Computed values

Sr2Mn3As2O2 [I-4m2], on the lattice of Ba2Mn3As2O2
functional: r²SCAN
magnetic moment: 0.5 μB/atom

MgCdSSe [Pmm2]
functional: WC
calculated smallest direct gap: 1.496 eV